DFT results

compound, space group, method, shear modulus [GPa], Young's modulus E [GPa]
TaO(AsO4), Cc, r2SCAN, 48, 116